DFT results

The reaction O-H* + SiH4 → O-SiH3* + H2 on SiOCH model surface of methylated a-SiO2 (2.8 Si-CH3/nm², 1.4 OH/nm²) (lateral cell area 1.45 nm², under 10 Pa of gas) was studied in transition-state theory on HSE06-D3(BJ)//r²SCAN+rVV10 (remark: r2SCAN+rVV10 missed its lab check on sticking probabilities; one patch of a glass that a learned potential made; the slab may have a lower form), where its Arrhenius activation energy of the surface reaction starting from the adsorbed state at 250 °C equals 1.61 eV, its log10 of the forward rate constant from the adsorbed state (s⁻¹) at 250 °C equals -4.1, its common logarithm of the rate coefficient for the reverse process (per second) at 250 °C equals -12.4 and its log10 of the reactive sticking coefficient at 250 °C equals -15.2.